First-principles data

| compound | system | method | remark | mean cation q_Bader (cation layer 1 from the higher-E_vac face) [e] | mean cation q_Bader (cation layer 2 from the higher-E_vac face) [e] | mean cation q_Bader (cation layer 3 from the higher-E_vac face) [e] | mean cation q_Bader (cation layer 4 from the higher-E_vac face) [e] | mean cation q_Bader (cation layer 5 from the higher-E_vac face) [e] | mean cation q_Bader (cation layer 6 from the higher-E_vac face) [e] |
|---|---|---|---|---|---|---|---|---|---|
| freestanding GeO2 thin film with (100) surfaces and 6 cation layers derived from the orthorhombic α-PbO2-type structure (Pbcn) | indexed on a 4.3 × 5.3 × 4.8 Å cell, with 3 H2O taken up on each face per 25 Å² cell | r2SCAN+rVV10 | not checked against measurements; some molecules are loosely bound and turn easily; sensitive to the arrangement of H | 2.58 | 2.59 | 2.59 | 2.59 | 2.59 | 2.58 |